Computed values

15R-ZnS | PBE | total energy with respect to the P63mc structure (form 1): -0.30 meV per atom
SiC in P-6m2, hexagonal | RPBE (remark: doubtful: it includes the strain energy of another functional's geometry) | total energy with respect to the P63mc structure (form 1): 1380 meV per atom